Calculated properties

## LaMnAs (space group P4/nmm, #129)
r²SCAN+rVV10 results
total magnetic moment per atom: 1.0 μ_B/atom

## ε-FeSi (space group P2_13, #198), (001)-oriented surface, 4.4 Å slab
r²SCAN results
total magnetic moment per atom: 1.0 μ_B/atom

## fcc Co
revPBE results
total magnetic moment per atom: 1.6 μ_B/atom
lab value: saturation moment per atom = 1.7 μB (fcc, approximate value)

## CoFe (space group Amm2)
GGA-PBE results
total magnetic moment per atom: 2.2 μ_B/atom
lab value: CoFe (CsCl type (B2), Pm-3m): saturation moment per atom = 2.35 μB (atomically ordered)

## BiI3-type FeCl3, 2D form, N = 2 layers
optB88-vdW results
remark: not the ground state
total magnetic moment per atom: 1.2 μ_B/atom

## alpha-Sr2CrO4, (001)-oriented surface, 18.8 Å slab
r²SCAN results
total magnetic moment per atom: 0.3 μ_B/atom

## FeCo2Pt3 (space group C2/m, #12)
WC results
total magnetic moment per atom: 1.3 μ_B/atom

## Ce2NAs, (11-20) surface slab, ~8 Å thick, indexed on the ordered crystal's axes, outermost Ce replaced by Y
GGA-PBEsol results
total magnetic moment per atom: 0.2 μ_B/atom

## alpha-MoCl3 (space group C2/m), sheet, 2 layers
HSE06@PBE results
total magnetic moment per atom: 0.2 μ_B/atom

## TiMoFe2 (space group P4/mmm, #123), (110)-oriented surface, 4.2 Å slab
LDA results
total magnetic moment per atom: 0.0 μ_B/atom

## güggenite (MgCu2O3), (100)-oriented surface, 8.1 Å slab
revPBE+D3(BJ) results
total magnetic moment per atom: 0.0 μ_B/atom

## VNbO4 (space group I-4m2, #119), (100)-oriented surface, 7.8 Å slab
GGA-PBEsol results
total magnetic moment per atom: 0.3 μ_B/atom

## CoPd, (11-20) film, about 8 Å thick, with Pt for the outermost Pd
GGA-PBE results
total magnetic moment per atom: 1.1 μ_B/atom

## BiSbScFeO6 (space group R3, #146)
GGA-PBEsol results
total magnetic moment per atom: 0.5 μ_B/atom

## FePd (space group R-3m), (10-10) surface, 3.9 Å film
GGA-PBE results
total magnetic moment per atom: 1.7 μ_B/atom

## SrCo2As2 (space group I4/mmm)
AM05 results
total magnetic moment per atom: 0.2 μ_B/atom

## GdYBr6 (space group C2, #5)
PBE+D3(BJ) results
total magnetic moment per atom: 0.9 μ_B/atom

## NbCrN (space group P4/nmm), (100) surface, 7.5 Å film
GGA-PBEsol results
remark: doubtful
total magnetic moment per atom: 0.2 μ_B/atom

## TiAg3 (space group Pm-3m), (111) surface, 4.7 Å film
LDA (VWN) results
total magnetic moment per atom: 0.3 μ_B/atom

## ErTaO4 (space group I-4m2, #119), (100)-oriented surface, 8.0 Å slab
GGA-PBEsol results
total magnetic moment per atom: 0.5 μ_B/atom

## CoAl (space group R-3m, #166), (10-10)-oriented surface, 3.9 Å slab
GGA-PBEsol results
total magnetic moment per atom: 0.4 μ_B/atom

## AlVSe2S2 (space group Pm, #6), 2D form, layer number N = 1
LDA results
total magnetic moment per atom: 0.0 μ_B/atom

## MnFe2Co2 (space group Imm2, #44)
GGA-PBEsol results
remark: doubtful
total magnetic moment per atom: 0.6 μ_B/atom

## VSnS4 (space group P2/m, #10), 2D form, layer number N = 1
PBE+D3(BJ) results
total magnetic moment per atom: 0.1 μ_B/atom